First-principles data

MnAl in Pm-3m, +2% biaxial strain in the (111) plane by LDA => lowest q = 0 optical phonon frequency ν_opt (minus sign if imaginary) 322.9 cm^-1
TiTe2 in P63/mmc by rVV10 => lowest q = 0 optical phonon frequency ν_opt (minus sign if imaginary) 24.51 cm^-1
VMn2 in I4/mmm by HSE12+SOC => lowest q = 0 optical phonon frequency ν_opt (minus sign if imaginary) 214.3 cm^-1
ZrWVN2 in Cc by MACE-MPA-0 (machine-learned potential) => lowest q = 0 optical phonon frequency ν_opt (minus sign if imaginary) 43.29 cm^-1
SrInGeH in P3m1 by r2SCAN => lowest q = 0 optical phonon frequency ν_opt (minus sign if imaginary) 98.93 cm^-1
Sr2GeO4 in Ama2 by r2SCAN+D3(BJ) => lowest q = 0 optical phonon frequency ν_opt (minus sign if imaginary) 77.70 cm^-1, average high-frequency dielectric constant 3.184, long-wavelength refractive index n∞ averaged over polarisation directions 1.784
Lu6TeO12 in R-3 by PBEsol => lowest q = 0 optical phonon frequency ν_opt (minus sign if imaginary) 84.42 cm^-1
rock-salt NbC in Fm-3m, +2.25% uniaxial strain along [111], other dimensions held by BEEF-vdW => lowest q = 0 optical phonon frequency ν_opt (minus sign if imaginary) 487.3 cm^-1
Sr2SnTe3Se in Ama2 by PBEsol => lowest q = 0 optical phonon frequency ν_opt (minus sign if imaginary) 32.08 cm^-1
Y2ScRh3Ni3In3 in Imm2, -0.5% biaxial strain in the (010) plane by r2SCAN => lowest q = 0 optical phonon frequency ν_opt (minus sign if imaginary) 57.59 cm^-1
ordered Cd0.4Hg0.4Zn0.2Se in R3m, +2.4% biaxial strain in the (10-10) plane by r2SCAN => lowest q = 0 optical phonon frequency ν_opt (minus sign if imaginary) 18.93 cm^-1
PdTe2 in Pnnm by PET-OMat-S (machine-learned potential) => lowest q = 0 optical phonon frequency ν_opt (minus sign if imaginary) 53.81 cm^-1
RhPt2Sn2 in P-3m1, on the lattice of RhPt2Ga2 by r2SCAN => lowest q = 0 optical phonon frequency ν_opt (minus sign if imaginary) 89.55 cm^-1
Y2SiSe in P4/mmm by PET-OMAD-S (machine-learned potential) => lowest q = 0 optical phonon frequency ν_opt (minus sign if imaginary) 97.06 cm^-1
Cs3AuI2 in I4/mmm by PBEsol+D3 => lowest q = 0 optical phonon frequency ν_opt (minus sign if imaginary) 14.23 cm^-1
La2AuAg3 in Pmm2, at 4 GPa by HSE06 => lowest q = 0 optical phonon frequency ν_opt (minus sign if imaginary) 56.44 cm^-1